First-principles data

an isolated pair of neutral Ta and Au atoms, lowest electronic state found, head-on collision, by centre-of-mass energy by scalar-relativistic ωB97M-V (remark: not checked against measurements; lacks spin-orbit coupling, which matters here) -> minimum interatomic separation R_min in a collision at 1 eV 2.001 Å, minimum interatomic separation R_min in a collision at 3 eV 1.902 Å, minimum interatomic separation R_min in a collision at 10 eV 1.717 Å, minimum interatomic separation R_min in a collision at 30 eV 1.498 Å, minimum interatomic separation R_min in a collision at 100 eV 1.237 Å, minimum interatomic separation R_min in a collision at 300 eV 1.004 Å